At the DFT (r2SCAN) level, Rb15Ag8Tb8CuCl48 (space group R3m) shows a cell volume per atom of 30.3 Å³ per atom.

According to r²SCAN+rVV10, Sc2Ge3Te (space group Cmcm) has a cell volume per atom of 20.1 Å³ per atom.

At the DFT (r2SCAN) level, CsRh8Sb5 (space group P4/mmm) shows a cell volume per atom of 21.6 Å³ per atom.

At the r²SCAN+U level, nickel iodate (space group P21) shows a cell volume per atom of 14.6 Å³ per atom.

At the r²SCAN+rVV10 level, CsY3Te4 (space group R-3m) shows a cell volume per atom of 34.0 Å³ per atom.

At the r²SCAN+rVV10 level, Cs3AsO3 (space group P213) shows a cell volume per atom of 25.2 Å³ per atom.

At the DFT (r2SCAN) level, ZnHfN2 (space group Pna21) shows a cell volume per atom of 13.4 Å³ per atom.

At the hybrid DFT (HSE06) level, LiCuZnGeS4 (space group I-4) shows a cell volume per atom of 19.5 Å³ per atom.

According to r²SCAN+rVV10, Ga2AlSe2S2 (space group R-3m) has a cell volume per atom of 22.1 Å³ per atom.

According to r²SCAN+D4, Mo7S13 (space group Pmma) has a cell volume per atom of 18.6 Å³ per atom.

At the r²SCAN+rVV10 level, K2H2C(CO3) (space group Cmcm) shows a cell volume per atom of 13.9 Å³ per atom.

At the DFT (r2SCAN) level, WMo2C3 (space group P-62m) shows a cell volume per atom of 10.4 Å³ per atom.

According to r²SCAN+rVV10, AgHf3S6 (space group P-31m) has a cell volume per atom of 21.4 Å³ per atom.

According to HSEsol, Zn8Ge3SiO16 (space group P-4m2) has a cell volume per atom of 9.9 Å³ per atom.

At the DFT (r2SCAN) level, V2GeAs3 (space group Cm) shows a cell volume per atom of 16.2 Å³ per atom.

At the DFT (r2SCAN) level, Hg2OsO6 (space group P42/mnm) shows a cell volume per atom of 13.5 Å³ per atom.